Calculated properties

formula; space group; system; experiment; functional; remark; result
L12 LiAl3; -; (1 1 1) surface plane, film thickness 11.6 Å; -; PBE; doubtful: it includes the strain energy of another functional's geometry; surface energy 0.77 J/m^2
HfZrSe6; -; 2D sheet; -; WC; doubtful; VBM depth below vacuum 5.16 eV
hcp Ag; -; neutral silver vacancy, 36-site supercell, all Δμ = 0 relative to the elemental phases; Ag (Fm-3m): vacancy formation energy 1.1 eV (average of experimental values); PET-OMat-S (machine-learned potential); -; defect formation enthalpy ΔH_f 0.74 eV
Bi2O2BrCl; Imma; -; -; HSE06@PBE; -; theoretical energy band gap 3.23 eV
Rh3Al; P63/mmc; (0001) surface plane, film thickness 4.3 Å; -; LDA; doubtful; DOS within ~0.2 eV of E_F 1.713 states/eV per atom
SrH2; Fm-3m; (111) surface, 10.2 Å film; -; LDA; -; VBM depth below vacuum 4.29 eV
GdSb; Fm-3m; (001) surface, 12.2 Å film; -; LDA; -; largest local magnetic moment (spin contribution) 6.779 μB
RuAl2; I4/mmm; neutral vacant ruthenium site, Al-rich limit, 27-atom supercell; -; PBE; -; defect formation enthalpy ΔH_f 0.86 eV